Q: What does DFT-HSE06 give for ZrRuCoAl intermetallic (F-43m)?
A: The average volume per atom is 14.4 Å³/atom.

Q: What does DFT-r2SCAN give for lanthanum yttrium palladium oxide (LaY3Pd4O10) (Pm)?
A: The heat of formation is -2.41 eV per atom.

Task: estimate the r2SCAN+D3(BJ)+SOC result for Ba3CaS4 (Cmmm) (remark: doubtful).
Answer: conduction-band effective mass 0.45 m0

Q: What does PBEsol+D3(BJ) give for Zn3S2Te (P3m1)?
A: The conduction-band effective mass is 0.14 m0.

Q: What does PET-OMat-S (machine-learned potential) give for TiSi2C3 (P3m1) (-2% uniaxial strain along [0001])?
A: The strain energy is 5.435 meV/atom and the axial stress under uniaxial loading (tensile positive) is -7.524 GPa.

Task: estimate the DFT-r2SCAN result for WAl (P4/nmm) (on the lattice of WSi) (remark: without LO-TO splitting).
Answer: highest phonon wavenumber at q = 0 (without LO–TO splitting) 436 cm⁻¹

Task: estimate the DFT-HSE06 result for PtPd2 intermetallic (P-3m1) (under biaxial strain of +3% in the (0001) plane, other dimensions fixed).
Answer: computed band gap 0.00 eV

Q: What does DFT-PBEsol give for B19 NbPt (under uniaxial strain of +1.6% in the [001] direction)?
A: The average volume per atom is 16.0 Å³/atom.

Q: What does DFT-r2SCAN give for Ge2N2O (Cmc21) (+3% uniaxial strain along [010])?
A: The low-frequency dielectric constant is 7.2.

Task: estimate the DFT-PBEsol result for cobalt indium germanide (Co3In2Ge) (Cmmm).
Answer: elastic-constant Debye temperature T_D 337.8 K

Task: estimate the DFT-r2SCAN result for ordered Ga0.25Al0.75P0.5As0.5 (Amm2) (at 6 GPa).
Answer: longest Ga–X distance (X = first-shell neighbor) 2.392 Å and relative change in volume ΔV/V_0 -6.145 %

Task: estimate the DFT-r2SCAN result for Al3NPAs (P3m1) (+0.5% biaxial strain in the (11-20) plane) (remark: without LO-TO splitting).
Answer: highest phonon wavenumber at q = 0 (without LO–TO splitting) 688 cm⁻¹

Q: What does DFT-r2SCAN give for VRu2 (Immm)?
A: The average volume per atom is 13.5 Å³/atom.

Task: estimate the rVV10 result for TiAs2O6F2 (P-3m1) (remark: doubtful).
Answer: conduction-band effective mass 0.81 m0

Task: estimate the PET-OMat-S (machine-learned potential) result for ordered CdSnP1.5Sb0.5 (C2) ((010) plane strained biaxially by +3%).
Answer: strain energy 10.40 meV/atom and half-trace of the in-plane stress tensor (compression negative) 1.841 GPa

Q: What does DFT-r2SCAN give for W2Nb intermetallic (Cmcm) ((100) plane strained biaxially by +1.2%)?
A: The D(E) averaged from about 0.2 eV below to about 0.2 eV above E_F is 0.425 states/eV per atom, the strain energy is 7.390 meV/atom and the half-trace of the in-plane stress tensor (compression negative) is 5.864 GPa.

Q: What does mTASK give for Janus SnSSe (P3m1) (uniaxial strain ∥ [11-20]: +3%, transverse dimensions constant)?
A: The computed lowest direct bandgap is 2.330 eV.

Task: estimate the PBEsol+DMFT result for MnAu2 (Immm) (on the lattice of MnPt2).
Answer: largest paramagnetic-state d-shell local moment at long times 3.717 μ_B and largest instantaneous d-shell moment m_inst 3.826 μ_B

Task: estimate the rVV10 result for ordered PtS1.25Te0.75 (P3m1).
Answer: D(E) averaged from about 0.4 eV below to about 0.4 eV above E_F 0.278 states/eV per atom, Hill shear modulus 20.02 GPa, VRH-averaged elastic modulus E 52.21 GPa, elastic tensor component C11 114.5 GPa, elastic tensor component C12 42.05 GPa and elastic tensor component C13 29.70 GPa

Task: estimate the DFT-HSE06 result for MgZn3SeTe3 (R3m).
Answer: computed band gap 2.31 eV

Q: What does r2SCAN+SOC give for Ir3Al5 intermetallic (P2/m)?
A: The D(E) averaged from about 0.2 eV below to about 0.2 eV above E_F is 0.270 states/eV per atom.

Task: estimate the rev-vdW-DF2 result for Hf4RhCd (P4/mmm).
Answer: average volume per atom 20.3 Å³/atom

Q: What does DFT-PBEsol give for strontium magnesium arsenide (SrMg2As2) (I4/mmm) (remark: without LO-TO splitting)?
A: The highest phonon wavenumber at q = 0 (without LO–TO splitting) is 316 cm⁻¹.

Q: What does DFT-HSE06 give for Cd3HgSe3Te (Cm)?
A: The cell length a is 16.35 Å, the lattice constant b is 4.429 Å, the c lattice constant is 7.650 Å, the crystal density is 6.119 g/cc, the nearest-neighbor distance averaged over all atoms is 2.688 Å and the lattice angle β of the conventional cell is 117.9 degrees.

Q: What does DFT (LDA) give for cesium chloride (CsCl3) (R-3m)?
A: The conduction-band effective mass is 1.39 m0.

Q: What does DFT-r2SCAN give for ordered Cd0.75Zn0.25Se0.25Te0.75 (Cm)?
A: The direction-averaged hole mass m_h (harmonic mean) is 0.228 m0, the Hill shear modulus is 16.43 GPa, the VRH-averaged elastic modulus E is 43.88 GPa, the Poisson's ratio (Hill) is 0.335 and the polycrystalline longitudinal sound velocity is 3.430 km s⁻¹.

Q: What does DFT-HSE06 give for Mn2CoGe (F-43m) (-3% biaxial strain in the (001) plane) (remark: doubtful: the run may have ended in a false, metastable or unconverged electronic or spin state)?
A: The softest optical mode frequency at q = 0 (negative if unstable) is 146.5 cm⁻¹.

Q: What does DFT-r2SCAN give for Cs2Au2HfSe3S (P1) (remark: doubtful)?
A: The direction-averaged hole mass m_h (harmonic mean) is 0.678 m0.

Task: estimate the HISS result for RuCo2Ni2 (R-3m) (-0.8% biaxial strain in the (0001) plane).
Answer: computed band gap 0.00 eV

Q: What does DFT-r2SCAN give for BaLaNi2Ru2Ge4 (C222)?
A: The softest optical mode frequency at q = 0 (negative if unstable) is 72.67 cm⁻¹.

Q: What does DFT-PBEsol give for lutetium zirconium titanium phosphide (LuZrTi2P2) (I4mm) ((001) plane strained biaxially by +0.75%) (remark: without LO-TO splitting)?
A: The highest phonon wavenumber at q = 0 (without LO–TO splitting) is 347 cm⁻¹.

Task: estimate the DFT-HSE06 result for Cu2HgGeS2Te2 (Fmm2) (under biaxial strain of +1.6% in the (010) plane, other dimensions fixed) (remark: doubtful).
Answer: computed band gap 0.59 eV